First-principles data

Ga3PAs2 (P3m1), Bi substituting for As (site 1 of 2), under +0.5% of biaxial strain in the (0001) plane ({111} on the underlying cubic axes), 25% Bi | DFT-PBE | lattice constant a: 4.025 Å | lattice constant c: 10.23 Å | mean distance from the doped site to its 4 nearest neighbours: 2.723 Å | change in volume per atom: 4.463 %
Mg6S3Te2Se(10-10) surface (P31m), film 19.2 angstroms in thickness | HSE06@PBE | ionization potential: 6.4 eV
Ta2Se (P4/nmm), Te substituting for Se, 1 in 8 | r2SCAN+D3(BJ) | density of states within about 0.4 eV of the Fermi level: 0.519 states/eV per atom
Mo4W(010) surface (Fmmm), film 6.6 angstroms in thickness | DFT (LDA) | work function: 5.0 eV
Sc2ZnN2F2 (F-43m) | DFT-PBE | volume: 13 Å³ per atom
CdZnO2 (R3m), (11-20) surface, 5.1 Å film | DFT-PBEsol | electron affinity: 4.5 eV
cubic zinc(II) sulfide(110) surface, film 15.4 angstroms in thickness | DFT (LDA) (remark: doubtful: it includes the strain energy of another functional's geometry) | surface energy: 0.6 J/m²
cesium hexaiodostannate(IV) (Fm-3m), (111) face, film 13.9 angstroms in thickness | DFT (LDA) (remark: doubtful: it includes the strain energy of another functional's geometry) | surface energy: 0.1 J/m²
LaSc3N (Pm-3m), oxygen atom occupying a nitrogen lattice site, 25% O substitution | DFT (LDA) | density of states within about 0.4 eV of the Fermi level: 1.072 states/eV per atom
A15 Mo3Os (Pm-3n), neutral Os-on-Mo antisite, 32-atom cell, Os-rich | DFT-PBEsol | formation energy: 0.4 eV
niobium monophosphide(110) surface (I41md), film 4.7 angstroms in thickness | DFT-PBEsol | work function: 4.7 eV
chalcopyrite CuGaSe2 (I-42d) | DFT-PBE | lattice constant a: 5.687 Å | lattice constant c: 11.29 Å | density: 5.297 g/cm³ | mean distance to the nearest neighbour: 2.446 Å | shortest distance between two atoms: 2.436 Å [observed: a = 5.618, c = 11.01 Å (chalcopyrite, 298 K), density = 5.56 g/cm³ (chalcopyrite)]
ReW2S6 (Cm), sheet, 2 ML | optB88-vdW | density of states within about 0.2 eV of the Fermi level: 0.558 states/eV per atom
lead(II) selenide, (001) film, t ≈ 9 Å, outermost Pb atoms replaced with Ge | DFT (LDA) | ionization potential: 5.4 eV
TaWCN (Pmm2), Bi substituting for Ta, 25% Bi | DFT-r2SCAN | density of states within about 0.4 eV of the Fermi level: 0.258 states/eV per atom
MoWN(100) surface (I-4m2), film 8.5 angstroms in thickness | MACE-MPA-0 (machine-learned potential) | surface energy: 1.9 J/m²